crystal; symmetry; system; method; result
TlScS2; #194; +2% biaxial (0001) strain at constant perpendicular cell length; GGA-PBEsol; "average nearest-neighbor distance ⟨d_NN⟩ 2.744 angstrom; shortest Sc–neighbor distance in the first coordination shell 2.601 angstrom; distance from Sc to its farthest first-shell neighbor 2.601 angstrom"
TiNbRu4Al2; #166; +1% biaxial (0001) strain at constant perpendicular cell length; r²SCAN; "average nearest-neighbor distance ⟨d_NN⟩ 2.625 angstrom; shortest Nb–neighbor distance in the first coordination shell 2.646 angstrom; distance from Nb to its farthest first-shell neighbor 2.667 angstrom"
InGaTe2; #23; uniaxial [100] strain of +2%, laterally clamped; GGA-PBE; "average nearest-neighbor distance ⟨d_NN⟩ 2.919 angstrom; shortest Ga–neighbor distance in the first coordination shell 2.695 angstrom; distance from Ga to its farthest first-shell neighbor 3.661 angstrom"
BaCaRu2O6; #44; in the BaSrRu2O6 lattice; GGA-PBE; "average nearest-neighbor distance ⟨d_NN⟩ 2.119 angstrom; ⟨d_NN⟩ (Ca site, 12-fold coordination) 2.836 angstrom"
KLaZr2O6; #38; in the KLaTi2O6 lattice; GGA-PBE; "average nearest-neighbor distance ⟨d_NN⟩ 2.096 angstrom; ⟨d_NN⟩ (Zr site, 6-fold coordination) 1.996 angstrom"
Ga3Al2P5; Cm; -3% uniaxial strain along [100], other dimensions held; DFT-LDA; "average nearest-neighbor distance ⟨d_NN⟩ 2.307 angstrom; shortest P–neighbor distance in the first coordination shell 2.301 angstrom; distance from P to its farthest first-shell neighbor 2.333 angstrom"
Lu2CoAl8; #123; under +2.25% shear between [100] and [001]; GGA-PBEsol; "average nearest-neighbor distance ⟨d_NN⟩ 2.690 angstrom; shortest Co–neighbor distance in the first coordination shell 2.419 angstrom; distance from Co to its farthest first-shell neighbor 2.454 angstrom"
In3Ga2AlAs6; #115; uniaxial [100] strain of +3.6%, laterally clamped; GGA-PBEsol; "average nearest-neighbor distance ⟨d_NN⟩ 2.538 angstrom; shortest As–neighbor distance in the first coordination shell 2.492 angstrom; distance from As to its farthest first-shell neighbor 2.655 angstrom"